r2SCAN+rVV10 predicts that a shorted capacitor of tetragonal (P4mm) PbTiO3 (001) between Ag(001) electrodes (16 cation planes thick, ending in TiO2 below and PbO above, fcc Ag strained to fit the film, abrupt single-domain model, polarized toward the top interface, reached by spontaneous reversal from the opposite polarity, planes counted from the interface that the polarization points away from) (remark: not checked against measurements; the electrode is strained by up to 5.0%) has an out-of-plane polar cation-anion offset in cation plane 13 of 0.27 Å, an out-of-plane polar cation-anion offset in cation plane 14 of 0.36 Å, an out-of-plane polar cation-anion offset in cation plane 15 of 0.27 Å and an out-of-plane polar cation-anion offset in cation plane 16 of 0.36 Å.